First-principles data

compound; symmetry; method; result
monoclinic CaVP2O7; P2_1/c; r²SCAN+U; magnetic moment per atom 0.00 μ_B/atom
monoclinic ZnV2O4; Cm; r²SCAN+U shifted to the HSE06 gap; "absorption threshold for vertical transitions at α = 1 μm⁻¹ 2.97 eV; calculated absorption threshold measured from the band-gap energy 0.20 eV; absorption threshold for vertical transitions at α = 10 μm⁻¹ 3.17 eV; linear absorption coefficient (direct transitions, 589 nm) 0.00 per μm; photovoltaic efficiency limit of a 0.5 μm film from direct optical transitions 4.8 %"
monoclinic B8O; Pm; r²SCAN; formation energy per atom -0.56 eV per atom
monoclinic FeV2S4; C2/m; r²SCAN; resistivity–mean free path product along the worst axis 468 ×10⁻¹⁶ Ω m²